Simulation summary

Task: estimate the the RPA on the rivals' mixture (on r2SCAN's orbitals) result for ordered Sn0.5Ge0.5O2 (Cmmm).
Answer: RPA energy with respect to decomposition products 56 meV atom⁻¹

Q: What does the RPA on the rivals' mixture (on r2SCAN's orbitals) give for CaC2O2N2 (R3c)?
A: The RPA energy with respect to decomposition products is 55 meV atom⁻¹.

Q: What does the RPA on the rivals' mixture (on r2SCAN's orbitals) give for Hf3ZrN4 (Pm-3m)?
A: The RPA energy with respect to decomposition products is 47 meV atom⁻¹.